DFT-r2SCAN run on F₆NbY [Pm, #6] finished: density = 4.14 g/cm³, cohesive energy = 5.69 eV/atom